Crystal & Case & Method & Remark & Result \\
\hline
a-In–Ga–Zn–O with cation ratio In:Ga:Zn = 1:2:1 & O atom (bonded to 2 In and 2 Ga; 2.57 Å from the defect) at an O vacancy (charge 0; the missing O was bonded to 3 In and 1 Ga; nearest metals In at 1.3 Å, Ga at 2.0 Å, In at 2.4 Å, In at 2.5 Å and Zn at 3.1 Å) & DFT-r2SCAN & such values missed their lab check; a learned potential made the glass & C_Q(¹⁷O) 1.93 MHz; EFG asymmetry parameter η 0.19 \\
amorphous In-Ga-Zn oxide (In:Ga:Zn = 3:1:2) & O atom (bonded to 2 In, 1 Ga and 1 Zn; to 2 In and 1 Ga without the defect; 3.23 Å from the defect) at interstitial H (charge -1; as a hydroxyl; nearest metals Ga at 2.4 Å, In at 2.6 Å, Zn at 2.7 Å, In at 2.7 Å and In at 2.9 Å) & LAK on r²SCAN geometries & such values missed their lab check; a learned potential made the glass; metals trap two of the electrons, and in HSE06 such forms are almost never as stable as charge +1; includes a lasting rearrangement of the glass & C_Q(¹⁷O) 3.39 MHz \\
amorphous InGaZnO4 quenched at 270 K/ps & O atom (bonded to 2 Ga and 1 Zn at 1.89 to 2.02 Å), sample 8, generated by quenching, no defect introduced & r²SCAN with semicore states & such values missed their lab check; a learned potential made the glass & C_Q(¹⁷O) 4.89 MHz \\
amorphous In-Ga-Zn oxide (In:Ga:Zn = 2:2:1) & O atom (bonded to 1 In and 2 Ga at 1.83 to 2.29 Å), defect-free, quenched sample 8 & LAK on r²SCAN geometries & such values missed their lab check; a learned potential made the glass & C_Q(¹⁷O) 5.02 MHz \\
a-In–Ga–Zn–O with cation ratio In:Ga:Zn = 4:2:3 & O atom (bonded to 2 In and 1 Ga; 2.85 Å from the defect) at an O vacancy holding one H (charge +1; as H on metal; the missing O was bonded to 2 In and 1 Ga; nearest metals Ga at 1.6 Å, In at 2.1 Å, In at 2.9 Å, In at 3.1 Å and Ga at 3.2 Å) & DFT-r2SCAN & such values missed their lab check; a learned potential made the glass & C_Q(¹⁷O) 4.35 MHz; EFG asymmetry parameter η 0.38 \\
a-In–Ga–Zn–O with cation ratio In:Ga:Zn = 2:1:3 & O atom (bonded to 1 In, 1 Ga and 2 Zn at 1.86 to 2.32 Å), sample 2, generated by quenching, no defect introduced & r²SCAN with semicore states & such values missed their lab check; a learned potential made the glass; the sign means little, as η is near 1 & C_Q(¹⁷O) -2.21 MHz \\
a-In–Ga–Zn–O with cation ratio In:Ga:Zn = 2:1:2 & O atom (bonded to 3 In and 1 Zn; 3.50 Å from the defect) at interstitial H (charge -1; as H on metal; nearest metals In at 1.8 Å, Zn at 1.8 Å, In at 3.0 Å, Zn at 3.1 Å and Zn at 3.2 Å) & LAK on r²SCAN geometries & such values missed their lab check; a learned potential made the glass; usually not the lowest form at this charge & C_Q(¹⁷O) -2.11 MHz \\
a-In-Ga-O (cation ratio In:Ga = 1:1) & O atom (bonded to 2 In and 1 Ga; to 3 In and 1 Ga without the defect; 2.29 Å from the defect) at an O vacancy (charge 0; the missing O was bonded to 1 In and 2 Ga; nearest metals Ga at 1.7 Å, Ga at 1.7 Å, In at 2.5 Å, In at 2.9 Å and Ga at 3.2 Å) & LAK on r²SCAN geometries & such values missed their lab check; a learned potential made the glass & C_Q(¹⁷O) 4.70 MHz \\
amorphous Ga2O3 & O atom (bonded to 3 Ga; 3.63 Å from the defect) at an O vacancy holding two H (charge +2; as one H on metal and a hydroxyl; the missing O was bonded to 3 Ga; nearest metals Ga at 1.8 Å, Ga at 1.9 Å, Ga at 2.4 Å, Ga at 3.1 Å and Ga at 3.5 Å) & LAK on r²SCAN geometries & such values missed their lab check; a learned potential made the glass & C_Q(¹⁷O) 4.08 MHz \\
a-In–Ga–Zn–O with cation ratio In:Ga:Zn = 3:1:1 & O atom (bonded to 2 In and 2 Zn; 3.47 Å from the defect) at an O vacancy holding one H (charge +1; as H on metal; the missing O was bonded to 2 In and 1 Zn; nearest metals In at 1.9 Å, In at 2.2 Å, Zn at 3.0 Å, Ga at 3.2 Å and In at 3.7 Å) & HSE06 on r²SCAN geometries & such values missed their lab check; a learned potential made the glass; includes a lasting rearrangement of the glass & C_Q(¹⁷O) 2.55 MHz \\
amorphous In-Ga-Zn oxide (In:Ga:Zn = 2:1:1) & O atom (bonded to 3 In and 1 Ga; to 2 In and 1 Ga without the defect; 3.37 Å from the defect) at an O vacancy holding one H (charge -1; as H on metal; the missing O was bonded to 1 In, 1 Ga and 1 Zn; nearest metals In at 2.2 Å, In at 2.6 Å, Ga at 3.3 Å, Zn at 3.6 Å and Ga at 3.8 Å) & LAK on r²SCAN geometries & such values missed their lab check; a learned potential made the glass; it may ionize in a larger cell; metals trap two of the electrons, and in HSE06 such forms are almost never as stable as charge +1; includes a lasting rearrangement of the glass & C_Q(¹⁷O) -3.21 MHz \\
a-In–Ga–Zn–O with cation ratio In:Ga:Zn = 10:1:1 & O atom (bonded to 4 In; 2.82 Å from the defect) at an O vacancy holding one H (charge +1; as H on metal; the missing O was bonded to 2 In and 1 Ga; nearest metals Ga at 2.0 Å, In at 2.4 Å, In at 2.7 Å, In at 3.1 Å and In at 3.3 Å) & LAK on r²SCAN geometries & such values missed their lab check; a learned potential made the glass & C_Q(¹⁷O) -2.58 MHz \\
a-Ga-Zn-O (cation ratio Ga:Zn = 5:1) & O atom (bonded to 3 Ga at 1.81 to 2.18 Å), sample 2, generated by quenching, no defect introduced & LAK on r²SCAN geometries & such values missed their lab check; a learned potential made the glass & C_Q(¹⁷O) -4.45 MHz \\
a-Ga-Zn-O (cation ratio Ga:Zn = 1:2) & O atom (bonded to 4 Zn; 3.61 Å from the defect) at interstitial H (charge -1; as H on metal; nearest metals Ga at 1.5 Å, Zn at 2.2 Å, Zn at 2.3 Å, Zn at 2.9 Å and Zn at 3.4 Å) & LAK on r²SCAN geometries & such values missed their lab check; a learned potential made the glass; usually not the lowest form at this charge & C_Q(¹⁷O) -1.93 MHz \\
amorphous In-Ga-Zn oxide (In:Ga:Zn = 5:1:6) & O atom (bonded to 2 In and 2 Zn; 2.66 Å from the defect) at an O vacancy holding one H (charge -1; as H on metal; the missing O was bonded to 2 In and 2 Zn; nearest metals Zn at 1.8 Å, In at 2.0 Å, Zn at 2.3 Å, In at 2.7 Å and In at 3.7 Å) & DFT-r2SCAN & such values missed their lab check; a learned potential made the glass; it may ionize in a larger cell; metals trap two of the electrons, and in HSE06 such forms are almost never as stable as charge +1 & C_Q(¹⁷O) -2.66 MHz; EFG asymmetry parameter η 0.86 \\
a-In–Ga–Zn–O with cation ratio In:Ga:Zn = 1:1:4 & O atom (bonded to 2 In and 1 Zn; to 2 In and 2 Zn without the defect; 2.13 Å from the defect) at an O vacancy (charge +2; the missing O was bonded to 1 In and 3 Zn; nearest metals In at 1.6 Å, Zn at 2.5 Å, Zn at 2.5 Å, Zn at 2.7 Å and Ga at 3.0 Å) & HSE06 on r²SCAN geometries & such values missed their lab check; a learned potential made the glass; the sign means little, as η is near 1 & C_Q(¹⁷O) 6.72 MHz \\
a-In-Zn-O (cation ratio In:Zn = 1:3) & O atom (bonded to 3 In and 1 Zn; 3.40 Å from the defect) at interstitial H (charge -1; as a hydroxyl; nearest metals Zn at 2.3 Å, Zn at 2.5 Å, Zn at 2.6 Å, In at 2.7 Å and Zn at 3.0 Å) & DFT-r2SCAN & such values missed their lab check; a learned potential made the glass; it may ionize in a larger cell; metals trap two of the electrons, and in HSE06 such forms are almost never as stable as charge +1 & C_Q(¹⁷O) 3.41 MHz; EFG asymmetry parameter η 0.16 \\
amorphous In-Ga-Zn oxide (In:Ga:Zn = 1:3:6) & O atom (bonded to 1 Ga and 2 Zn; 2.81 Å from the defect) at an O vacancy holding one H (charge +1; as H on metal; the missing O was bonded to 2 Ga and 2 Zn; nearest metals Ga at 1.9 Å, Zn at 2.1 Å, Zn at 2.5 Å, Ga at 3.0 Å and Zn at 3.1 Å) & DFT-r2SCAN & such values missed their lab check; a learned potential made the glass & C_Q(¹⁷O) 4.95 MHz; EFG asymmetry parameter η 0.48 \\
a-In-Ga-O (cation ratio In:Ga = 1:2) & O atom (bonded to 2 Ga at 1.82 to 1.85 Å), sample 2, generated by quenching, no defect introduced & LAK on r²SCAN geometries & such values missed their lab check; a learned potential made the glass & C_Q(¹⁷O) 4.83 MHz \\
a-In–Ga–Zn–O with cation ratio In:Ga:Zn = 1:4:1 & O atom (bonded to 1 In, 1 Ga and 1 Zn at 1.80 to 2.12 Å), sample 1, generated by quenching, no defect introduced & r²SCAN with semicore states & such values missed their lab check; a learned potential made the glass & C_Q(¹⁷O) 4.00 MHz \\
amorphous In-Zn oxide (In:Zn = 1:1) & O atom (bonded to 2 In and 1 Zn; 2.83 Å from the defect) at interstitial H (charge -1; as H on metal; nearest metals In at 2.0 Å, In at 2.0 Å, Zn at 2.8 Å, In at 2.9 Å and In at 3.8 Å) & DFT-r2SCAN & such values missed their lab check; a learned potential made the glass; usually not the lowest form at this charge & C_Q(¹⁷O) 4.70 MHz; EFG asymmetry parameter η 0.51 \\
a-In-Zn-O (cation ratio In:Zn = 5:1) & O atom (of a hydroxyl; neighbours In at 2.14 Å (which has 5 O), In at 2.22 Å (6 O), In at 2.33 Å (5 O); H at 1.001 Å; 1.0 Å from the defect) at interstitial H (charge +1; as a hydroxyl; nearest metals In at 2.5 Å, In at 2.6 Å, In at 2.7 Å, In at 2.9 Å and In at 3.0 Å) & HSE06 on r²SCAN geometries & such values missed their lab check; a learned potential made the glass & C_Q(¹⁷O) -4.18 MHz; EFG asymmetry parameter η 0.73 \\
amorphous In-Ga oxide (In:Ga = 3:1) & O atom (bonded to 3 In and 1 Ga; 2.98 Å from the defect) at an O vacancy (charge 0; the missing O was bonded to 3 In; nearest metals In at 1.8 Å, In at 2.2 Å, In at 2.3 Å, In at 2.8 Å and Ga at 3.8 Å) & DFT-r2SCAN & such values missed their lab check; a learned potential made the glass & C_Q(¹⁷O) 2.53 MHz; EFG asymmetry parameter η 0.63 \\